Task: estimate the DFT-HSE06 result for Ti6HfNb2In3 (space group Cmmm).
Answer: volume 18.7 Å³ per atom